{"formula": "TmBi2O4Cl", "sg": "P4/mmm", "xc": "DFT-r2SCAN", "static k value": 23}